Simulation summary

compound & symmetry & theory & result \\
\hline
MoMg$_3$O$_6$ & #146 & DFT (r2SCAN) & single-particle level of the hole polaron measured from the VBM 2.09 eV; self-trapping energy of the hole polaron 0.899 eV \\
zabuyelite (Li$_2$CO$_3$) & - & DFT (r2SCAN) & single-particle level of the hole polaron measured from the VBM 2.66 eV; self-trapping energy of the hole polaron 1.13 eV \\
CsTeF5 & Pnma & r2SCAN+rVV10 & single-particle level of the hole polaron measured from the VBM 3.74 eV; self-trapping energy of the hole polaron 1.345 eV \\
SiC$_6$As$_2$H$_{18}$Cl$_4$ & #14 & r2SCAN+rVV10 & single-particle level of the hole polaron measured from the VBM 3.01 eV; self-trapping energy of the hole polaron 0.874 eV \\
ZnLiBO$_3$ & #9 & DFT (r2SCAN) & single-particle level of the hole polaron measured from the VBM 1.65 eV; self-trapping energy of the hole polaron 0.65 eV \\
BaZn(SeO3)2 & P21/c & r2SCAN+rVV10 & single-particle level of the hole polaron measured from the VBM 1.72 eV; self-trapping energy of the hole polaron 0.635 eV \\
zircon-type LuPO4 & I41/amd & DFT (r2SCAN) & single-particle level of the hole polaron measured from the VBM 1.60 eV; self-trapping energy of the hole polaron 0.509 eV \\
Nb$_2$P$_4$O$_{15}$ & #4 & DFT (r2SCAN) & single-particle level of the hole polaron measured from the VBM 2.75 eV; self-trapping energy of the hole polaron 1.081 eV \\
V$_2$Mg$_3$O$_8$ & #64 & DFT (r2SCAN) & single-particle level of the hole polaron measured from the VBM 1.69 eV; self-trapping energy of the hole polaron 0.603 eV \\
PbSrO$_2$ & #59 & r2SCAN+rVV10 & single-particle level of the hole polaron measured from the VBM 0.93 eV; self-trapping energy of the hole polaron 0.292 eV \\
TiGeO4 & Cmmm & DFT (r2SCAN) & single-particle level of the hole polaron measured from the VBM 0.84 eV; self-trapping energy of the hole polaron 0.071 eV \\
Ca$_4$As$_2$S & #227 & r2SCAN+rVV10 & single-particle level of the hole polaron measured from the VBM 0.46 eV; self-trapping energy of the hole polaron 0.11 eV \\
alpha-Si$_3$N$_4$ & - & DFT (r2SCAN) & single-particle level of the hole polaron measured from the VBM 0.86 eV; self-trapping energy of the hole polaron 0.291 eV \\
α-AlLi$_3$H$_6$ & - & DFT (r2SCAN) & single-particle level of the hole polaron measured from the VBM 0.90 eV; self-trapping energy of the hole polaron 0.353 eV \\
Rb$_2$GeTeO$_6$ & #146 & DFT (r2SCAN) & single-particle level of the hole polaron measured from the VBM 2.90 eV; self-trapping energy of the hole polaron 1.174 eV \\
YBi15O24 & Pm & DFT (r2SCAN) & single-particle level of the hole polaron measured from the VBM 1.37 eV \\
ilmenite-type TiZnO$_3$ & #148 & DFT (r2SCAN) & single-particle level of the hole polaron measured from the VBM 0.93 eV; self-trapping energy of the hole polaron 0.26 eV; STH level depth on oxygen 0.93 eV \\
Ga$_2$GeO$_5$ & #58 & DFT (r2SCAN) & single-particle level of the hole polaron measured from the VBM 2.16 eV; self-trapping energy of the hole polaron 0.93 eV \\
Na$_3$PO$_4$ & #31 & DFT (r2SCAN) & single-particle level of the hole polaron measured from the VBM 2.38 eV; self-trapping energy of the hole polaron 1.00 eV \\
Sr$_3$BO$_3$As & #194 & DFT (r2SCAN) & single-particle level of the hole polaron measured from the VBM 0.66 eV; self-trapping energy of the hole polaron 0.19 eV \\
Al$_2$SrAs$_2$O$_7$ & #155 & DFT (r2SCAN) & single-particle level of the hole polaron measured from the VBM 2.42 eV; self-trapping energy of the hole polaron 1.06 eV \\
inverse spinel Zn2SnO4 & Imma & DFT (r2SCAN) & single-particle level of the hole polaron measured from the VBM 0.94 eV; self-trapping energy of the hole polaron 0.284 eV \\
ScSb$_{15}$O$_{24}$ & #6 & r2SCAN+rVV10 & single-particle level of the hole polaron measured from the VBM 1.64 eV; self-trapping energy of the hole polaron 0.65 eV \\
Al$_4$CaO$_7$ & #15 & DFT (r2SCAN) & single-particle level of the hole polaron measured from the VBM 2.52 eV; self-trapping energy of the hole polaron 0.94 eV \\